Simulation summary

Q: What does HSE06 hybrid DFT give for the (110) surface of PtGe2 (platinum digermanide) (space group Pnnm, No. 58) (8.5-Å-thick slab)?
A: The DOS near E_F (about ±0.4 eV) is 0.266 states/eV per atom.

Q: What does HSE06 hybrid DFT give for a Mg atom occupying a Ti lattice site (Mg_Ti) in C54-titanium disilicide (with 12.5% magnesium)?
A: The DOS near E_F (about ±0.4 eV) is 0.277 states/eV per atom.

Q: What does GGA-PBEsol give for a neutral vacant In site (Va_In) in Ga3In4Ba (space group P4/mmm, No. 123) (32 atoms/cell)?
A: The DOS near E_F (about ±0.4 eV) is 0.325 states/eV per atom.

Q: What does GGA-PBEsol give for InIrY4 (space group F-43m, No. 216)?
A: The DOS near E_F (about ±0.4 eV) is 0.832 states/eV per atom.

Task: estimate the HSE06 hybrid DFT result for an Ag atom occupying a Pd lattice site (Ag_Pd) (11-fold site) in Pd4BaB (space group Pnma, No. 62) (1 of 16 replaced).
Answer: DOS near E_F (about ±0.4 eV) 0.238 states/eV per atom

Task: estimate the HSE06 hybrid DFT result for Li substituting for Si in Co3Si (space group P63/mmc) (25% Li) (remark: doubtful: the cells may be in different spin or electronic states, so their differences needn't come from the stated change).
Answer: DOS near E_F (about ±0.4 eV) 0.260 states/eV per atom and net spin magnetization integrated over the cell 21.75 μ_B

Q: What does GGA-PBEsol give for an Al atom occupying a B lattice site (Al_B) in V5BGe3 (space group P6_3/mcm, No. 193) (1 of 4 replaced)?
A: The DOS near E_F (about ±0.4 eV) is 0.746 states/eV per atom.

Q: What does HISS give for PdMo2V3 (space group P4/mmm, No. 123)?
A: The DOS near E_F (about ±0.4 eV) is 0.678 states/eV per atom.